Simulation summary

When P42/nmc ZrO2(001) on Pa-3 RuSe2(100) is calculated with r²SCAN+rVV10, the ideal work of separation (W$_{sep}$) is 0.852 J m⁻², the closest atomic contact across the interface is 2.24 Å and the interfacial dipole shift is 0.156 eV. We ran r²SCAN+rVV10 on tetragonal RuO$_2$(110) on top of hexagonal C(0001) and found that its ideal work of separation (W$_{sep}$) is 0.392 J m⁻², its closest atomic contact across the interface is 2.70 Å and its contact potential difference is 1.21 eV. When cubic Al(111) on top of orthorhombic Pd$_3$B(010) is calculated with r²SCAN+rVV10, the ideal work of separation (W$_{sep}$) is 3.93 J m⁻², the closest atomic contact across the interface is 2.51 Å and the contact potential difference is -0.315 eV. We ran r²SCAN+rVV10 with HSE06 band edges on R-3m RbNdSe2(0001) on R-3m RbTbSe2(0001), fit 3 (remark: 4f levels left out) and found that its band offset VBM(RbNdSe$_2$) − VBM(RbTbSe$_2$) is -0.0745 eV and its band offset CBM(RbNdSe$_2$) − CBM(RbTbSe$_2$) is -0.104 eV. We ran r²SCAN with HSE06 band edges on the interface between Er$_3$Si$_5$ and AlAs(110) (remark: this method failed a lab check: a barrier's change between two contacts on one III–V crystal; this method failed a lab check: a barrier's change between two nitrides or other such compounds on Si or Ge; 4f levels left out) and found that its electron injection barrier is 0.644 eV and its hole injection barrier is 1.35 eV. When cubic ZnAl$_2$O$_4$(100) on top of cubic PtP$_2$(100) is calculated with r²SCAN+rVV10, the ideal work of separation (W$_{sep}$) is 2.51 J m⁻², the closest atomic contact across the interface is 1.62 Å and the interfacial dipole shift is 0.263 eV. We ran r²SCAN+rVV10 with HSE06 band edges on P41212 Ti5Si4(001) on Pm-3m RbAu(110) (remark: this method failed a lab check: a barrier's change between two metals on one substrate) and found that its electron injection barrier is -0.262 eV and its hole injection barrier is 0.442 eV. We ran r2SCAN on Fe$_6$TiGe$_6$ in P6/mmm and found that its magnetic moment per atom is 0.00 μB/atom.